{"compound": "orthorhombic Ta2PbCs2O7", "space_group": "No. 42", "method": "an optimally tuned hybrid (PBE-based)", "tuned SR EXX fraction [%]": 22.9, "Wannier spread Ω of the orbital used for tuning [Å²]": 1.94}
{"compound": "RbLuO2", "space_group": "R-3m", "method": "an optimally tuned hybrid (PBE-based)", "tuned SR EXX fraction [%]": 27.2, "Wannier spread Ω of the orbital used for tuning [Å²]": 1.30}
{"compound": "tetragonal LuOI (lutetium oxyiodide)", "space_group": "No. 129", "method": "an optimally tuned hybrid (PBE-based)", "tuned SR EXX fraction [%]": 44.7, "Wannier spread Ω of the orbital used for tuning [Å²]": 2.35}
{"compound": "TlPF6", "space_group": "Pa-3", "method": "an optimally tuned hybrid (PBE-based)", "tuned SR EXX fraction [%]": 64.9, "Wannier spread Ω of the orbital used for tuning [Å²]": 1.18}
{"compound": "cubic TaRb3S4", "space_group": "No. 217", "method": "an optimally tuned hybrid (PBE-based)", "tuned SR EXX fraction [%]": 31.1, "Wannier spread Ω of the orbital used for tuning [Å²]": 2.32}
{"compound": "rhombohedral ZnZrB2O6", "space_group": "No. 148", "method": "an optimally tuned hybrid (PBE-based)", "tuned SR EXX fraction [%]": 30.5, "Wannier spread Ω of the orbital used for tuning [Å²]": 0.92}
{"compound": "rhombohedral BiI3", "space_group": "R-3", "method": "an optimally tuned hybrid (PBE-based)", "tuned SR EXX fraction [%]": 35.7, "Wannier spread Ω of the orbital used for tuning [Å²]": 2.29}
{"compound": "tetragonal PbTl3F5", "space_group": "No. 129", "method": "an optimally tuned hybrid (PBE-based)", "tuned SR EXX fraction [%]": 54.6, "Wannier spread Ω of the orbital used for tuning [Å²]": 2.16}
{"compound": "monoclinic TaTiLaO6", "space_group": "No. 5", "method": "an optimally tuned hybrid (PBE-based)", "tuned SR EXX fraction [%]": 23.1, "Wannier spread Ω of the orbital used for tuning [Å²]": 1.13}
{"compound": "Cs2HfF6", "space_group": "P-3m1", "method": "an optimally tuned hybrid (PBE-based)", "tuned SR EXX fraction [%]": 42.6, "Wannier spread Ω of the orbital used for tuning [Å²]": 1.18}
{"compound": "Hg2AuS2F", "space_group": "C2", "method": "an optimally tuned hybrid (PBE-based)", "tuned SR EXX fraction [%]": 31.9, "Wannier spread Ω of the orbital used for tuning [Å²]": 1.30}
{"compound": "triclinic Tl3PS4 (thallium tetrathiophosphate)", "space_group": "No. 2", "method": "an optimally tuned hybrid (PBE-based)", "tuned SR EXX fraction [%]": 25.8, "Wannier spread Ω of the orbital used for tuning [Å²]": 5.09}
{"compound": "tetragonal CsAuI3 perovskite", "space_group": "I4/mmm", "method": "an optimally tuned hybrid (PBE-based)", "tuned SR EXX fraction [%]": 44.2, "Wannier spread Ω of the orbital used for tuning [Å²]": 2.39}
{"compound": "hexagonal HgBaO2", "space_group": "No. 194", "method": "an optimally tuned hybrid (PBE-based)", "tuned SR EXX fraction [%]": 23.8, "Wannier spread Ω of the orbital used for tuning [Å²]": 1.63}
{"compound": "cubic BiCs2IO6", "space_group": "No. 225", "method": "an optimally tuned hybrid (PBE-based)", "tuned SR EXX fraction [%]": 23.1, "Wannier spread Ω of the orbital used for tuning [Å²]": 0.99}
{"compound": "hexagonal Pb2BaF6", "space_group": "No. 174", "method": "an optimally tuned hybrid (PBE-based)", "tuned SR EXX fraction [%]": 37.2, "Wannier spread Ω of the orbital used for tuning [Å²]": 1.13}
{"compound": "trigonal CoAgP2Se6", "space_group": "No. 163", "method": "an optimally tuned hybrid (PBE-based)", "tuned SR EXX fraction [%]": 28.9, "Wannier spread Ω of the orbital used for tuning [Å²]": 2.61}
{"compound": "hexagonal CsAs4O6Cl", "space_group": "No. 191", "method": "an optimally tuned hybrid (PBE-based)", "tuned SR EXX fraction [%]": 40.6, "Wannier spread Ω of the orbital used for tuning [Å²]": 1.67}
{"compound": "Cs2RbLuCl6", "space_group": "Fm-3m", "method": "an optimally tuned hybrid (PBE-based)", "tuned SR EXX fraction [%]": 47.8, "Wannier spread Ω of the orbital used for tuning [Å²]": 6.39}
{"compound": "vacancy-ordered double perovskite Rb2PdCl6", "space_group": "Fm-3m", "method": "an optimally tuned hybrid (PBE-based)", "tuned SR EXX fraction [%]": 36.5, "Wannier spread Ω of the orbital used for tuning [Å²]": 2.95}
{"compound": "monoclinic YKGeS4", "space_group": "No. 4", "method": "an optimally tuned hybrid (PBE-based)", "tuned SR EXX fraction [%]": 34.2, "Wannier spread Ω of the orbital used for tuning [Å²]": 2.05}
{"compound": "tetragonal HgNa2O2", "space_group": "No. 139", "method": "an optimally tuned hybrid (PBE-based)", "tuned SR EXX fraction [%]": 24.3, "Wannier spread Ω of the orbital used for tuning [Å²]": 0.99}
{"compound": "Cs6AuSbTe", "space_group": "P-6", "method": "an optimally tuned hybrid (PBE-based)", "tuned SR EXX fraction [%]": 21.9, "Wannier spread Ω of the orbital used for tuning [Å²]": 6.19}
{"compound": "tetragonal MgRb3H5", "space_group": "No. 140", "method": "an optimally tuned hybrid (PBE-based)", "tuned SR EXX fraction [%]": 43.9, "Wannier spread Ω of the orbital used for tuning [Å²]": 2.08}
{"compound": "tetragonal BaLi2GeS4", "space_group": "No. 121", "method": "an optimally tuned hybrid (PBE-based)", "tuned SR EXX fraction [%]": 32.6, "Wannier spread Ω of the orbital used for tuning [Å²]": 2.30}
{"compound": "rhombohedral LuTlS2", "space_group": "No. 166", "method": "an optimally tuned hybrid (PBE-based)", "tuned SR EXX fraction [%]": 26.1, "Wannier spread Ω of the orbital used for tuning [Å²]": 3.79}
{"compound": "monoclinic BaGeH3", "space_group": "No. 12", "method": "an optimally tuned hybrid (PBE-based)", "tuned SR EXX fraction [%]": 32.4, "Wannier spread Ω of the orbital used for tuning [Å²]": 3.53}
{"compound": "hexagonal CsCdBr3 (caesium cadmium bromide)", "space_group": "No. 194", "method": "an optimally tuned hybrid (PBE-based)", "tuned SR EXX fraction [%]": 43.0, "Wannier spread Ω of the orbital used for tuning [Å²]": 1.99}
{"compound": "AgTcO4", "space_group": "I-42m", "method": "an optimally tuned hybrid (PBE-based)", "tuned SR EXX fraction [%]": 38.1, "Wannier spread Ω of the orbital used for tuning [Å²]": 1.66}
{"compound": "tetragonal Tc2TlNaO8", "space_group": "No. 82", "method": "an optimally tuned hybrid (PBE-based)", "tuned SR EXX fraction [%]": 47.5, "Wannier spread Ω of the orbital used for tuning [Å²]": 4.67}
{"compound": "defect chalcopyrite HgGa2S4", "space_group": "I-4", "method": "an optimally tuned hybrid (PBE-based)", "tuned SR EXX fraction [%]": 26.2, "Wannier spread Ω of the orbital used for tuning [Å²]": 2.39}
{"compound": "tetragonal MgBa2F6", "space_group": "No. 139", "method": "an optimally tuned hybrid (PBE-based)", "tuned SR EXX fraction [%]": 40.4, "Wannier spread Ω of the orbital used for tuning [Å²]": 0.97}